DFT results

According to optPBE-vdW, PuBr3 in Cmcm, no. 63 has a formation energy of -2.0 eV per atom. Experimentally, it has a formation enthalpy of -792.6 kJ/mol (298 K).
According to GGA-PBEsol, the neutral point defect V(Si) (site 2 of 2) in TaTi3Si2Ge2 in Pmm2, no. 25 (cell size N_atoms = 32) has a density of states within about 0.4 eV of the Fermi level of 0.664 states/eV per atom.